DFT (r2SCAN) predicts that chlorine substituted for aluminum at the symmetrical Σ11 (113)[1-10] tilt boundary in Al₃Sc with the L1_2 structure (Al substitutional site, 2.5 Å off the boundary plane, 1 solute/1.11 nm²) (remark: not checked against measurements) has a ΔE_seg from a substitutional site in bulk Al3Sc (negative = attractive) of -0.54 eV.